hexagonal La2O3, Al atom occupying a La lattice site, lowest-energy configuration for each charge state / hybrid DFT (HSE06) (remark: the supercell may bias an open shell's anisotropy; unreliable, as a carrier is only weakly bound; not checked against measurements) / minimum principal component of the elastic dipole tensor, charge state -1, Fermi level at the valence band maximum (positive for expansion): -6.2 eV / intermediate principal value of the elastic dipole tensor (positive = expansive) for charge state -1, Fermi level at the VBM: -5.2 eV / most positive principal value of the elastic dipole tensor for charge state -1, Fermi level pinned at the VBM (positive for an expansive defect): 2.8 eV
CH3 adsorbed on fluorinated monoclinic HfO2(-111), with 18.3 F per nm², coverage 0.76 per nm², intact / rev-vdW-DF2//r2SCAN+rVV10 (remark: not checked against measurements; the surface is metastable, as it has a lower form) / E_slab+ads − E_slab − E_ads,free: -0.26 eV
monoclinic-phase HfO2(001) capacitor with Ti3AlC(001) electrodes, Al atom (bonded to 1 O at 1.88 Å, 1 N at 2.00 Å and 3 Ti at 2.81 to 2.98 Å; bonded to the added N; in the electrode's outer plane) at interstitial N (0.4 Å outside the electrode's outer plane) in a stack / LAK ΔSCF on r2SCAN geometries (remark: atoms' shifts narrowly missed their lab check; one small model of the interface; the stack's own moments are left out) / XPS binding energy of Al 2p with respect to the Fermi level, calibrated to a single experimental line: 73.34 eV
HF/θ-TaN(0001) with a full monolayer of NH on the next-layer N positions, molecular adsorption, coverage 1.12 nm⁻² / r2SCAN+rVV10 (remark: not checked against measurements; an idealized termination) / E_slab+ads − E_slab − E_ads,free: -0.48 eV
Mo at an Ta site in a-Ta4N5, averaged over the different sites / PBEsol on r2SCAN geometries (remark: not checked against measurements; a learned potential made the glass; sites were chosen for an easy hop of the host's atom) / solute–vacancy binding energy for an adjacent Ta vacancy (positive = attraction): -0.31 eV
Ti(HBr)(NH2) on the N/Ti-terminated (100) surface of TiN / rev-vdW-DF2 (remark: some starts fell apart, so it may be short-lived) / longest intra-adsorbate N-H bond length: 1.03 Å
Si2N2O [Cmc21], Sn migration by the interstitial mechanism, path: the lowest for long-range travel along one line, charge +2 / DFT (r2SCAN) (remark: not checked against measurements) / migration barrier at a hydrostatic volumetric strain of -1.5%: 0.976 eV / migration barrier at a hydrostatic volumetric strain of +1.5%: 0.920 eV / Em at -2% biaxial (001) in-plane strain: 1.024 eV / Em at +2% biaxial (001) in-plane strain: 0.887 eV / hopping barrier at ε = -1% under uniaxial stress σ ∥ [100]: 0.928 eV / hopping barrier at ε = +1% under uniaxial stress σ ∥ [100]: 0.972 eV
HI adsorbed on Si-terminated NbSi2(10-12) / r2SCAN+rVV10//rev-vdW-DF2 (remark: the same calculation in rev-vdW-DF2 missed its lab check on binding energies) / harmonic-oscillator adsorption free energy at 10 Pa, 200 °C: 0.69 eV / harmonic-oscillator adsorption free energy at 10 Pa, 300 °C: 0.90 eV / harmonic-oscillator adsorption free energy at 10 Pa, 400 °C: 1.12 eV